Calculated properties

| Formula | Symmetry | Case | Method | Remark | Conduction band minimum below the vacuum level [eV] |
|---|---|---|---|---|---|
| Cs2PbCl2At2 | I4/mmm | (100) surface, 14.1 Å film | LDA | - | 3.3 |
| yttrium sesquioxide | - | (001) surface slab, roughly 13 angstroms thick | HSE | - | 1.3 |
| scandium thiophosphate | - | 2D sheet | GGA-PBEsol | - | 4.6 |
| alpha-elemental tin(311) slab | Fd3̄m, no. 227 | H-terminated 9.9 Å slab | HSE | - | 3.8 |
| Al₄PAs₃(112̄0) slab | P3m1, no. 156 | 7.9 Å thick film | GGA-PBEsol | - | 4.0 |
| Hg5S3Se2 | C2 | (100) surface, 9.5 Å film | HISS+SOC | - | 4.4 |
| lutetium silver telluride LuAgTe₂ | P3̄m1, no. 164 | (112̄0) surface, 10.6 Å thick film | r2SCAN+SOC | - | 4.1 |
| Bi5SbS3Te6 | - | neutral S vacancy (site 2 of 3) in a sheet, 30-atom cell | r2SCAN+D3(BJ)-ATM | doubtful: the cells may differ in a second way, such as a distortion that only some of them made, so their differences needn't come from the stated change | 4.2 |